{"formula": "SnPtO4", "sg": "I41md", "xc": "hybrid DFT (HSE06)", "computed energy gap [eV]": 2.67}
{"formula": "lithium orthoantimonate", "sg": "P-43n", "xc": "DFT (r2SCAN)", "computed energy gap [eV]": 3.12}
{"formula": "AsOF", "sg": "P-1", "xc": "vdW-DF-cx", "computed energy gap [eV]": 3.63}
{"formula": "MoZnN2", "sg": "P63/mmc", "case": "+1.5% biaxial (10-10) strain at constant perpendicular cell length", "xc": "PBEsol+DMFT", "computed energy gap [eV]": 0.68}
{"formula": "GaMg2AgSe4", "sg": "I-42m", "xc": "BEEF-vdW", "computed energy gap [eV]": 1.42}
{"formula": "ordered HgS0.75Se0.25", "sg": "Pmn21", "xc": "HISS+SOC", "computed energy gap [eV]": 0.70}
{"formula": "SnSi5C6", "sg": "P3m1", "xc": "hybrid DFT (HSE06)", "computed energy gap [eV]": 1.59}
{"formula": "Au4AgCa2Sb3", "sg": "P-4m2", "xc": "DFT-PBEsol", "computed energy gap [eV]": 0.00}